| formula | symmetry | method | V/N [Å³/atom] |
|---|---|---|---|
| CrMn | Imma | r²SCAN | 14.2 |
| LaMg3Ni | P2_1/m | r²SCAN | 22.7 |
| Mn3(P2O7)2 | P-1 | r2SCAN+U | 13.1 |
| MnCu4Zn | C2/m | r²SCAN | 12.3 |
| Zr4SnC2Bi | P-6m2 | r²SCAN | 18.5 |
| Sr3SeF3 | R-3 | r²SCAN | 23.1 |
| Rb5KF7 | Cmcm | r²SCAN | 22.1 |
| LaAu3Sn | Cmcm | r²SCAN | 23.4 |